Calculated properties

crystal  space group  case  method  lowest optical phonon at the zone centre (negative if imaginary) [cm⁻¹]
tetragonal NbTiMoCo  P4mm  -  GGA-PBEsol  81.39
rhombohedral HgZn4S2Te3  R3m  -  Stillinger-Weber (force field)  32.56
cubic La6In2N  Fm-3m  -  GGA-PBEsol  29.82
tetragonal Zr2WGe2  P4/mbm  -  HSE  36.27
orthorhombic Ag2PtI3Br  Amm2  using the K2PtI3Br cell parameters  r²SCAN  -47.38
tetragonal VNi2Zn3  P4/mmm  -  GGA-PBEsol  112.0
orthorhombic Pd3Au4  Immm  -  EAM (force field)  36.42
rhombohedral CaZrPI  R3m  -  MACE-MPA-0 (machine-learned potential)  73.07
tetragonal TaMoCo5Pt  P4/mmm  -  MACE-MPA-0 (machine-learned potential)  101.5
hexagonal Nb6FeBi2  P-62m  -  MACE-MPA-0 (machine-learned potential)  46.84
orthorhombic NbVN2  Pmm2  -  GGA-PBEsol  263.6
triclinic C5H4N2O3S2  P-1  -  PET-MAD-S 1.6+D3(BJ) (machine-learned potential)  59.53
rhombohedral HgMgSeTe  R3m  -  r²SCAN  24.24
tetragonal Rh2AgCu3  P4/mmm  -  GGA-PBEsol  86.21
FeRh4AgGa2  P4/mmm  -  PET-OMat-S (machine-learned potential)  79.89
orthorhombic La4RuAg3  Pmm2  -  SevenNet-l3i5 (machine-learned potential)  24.38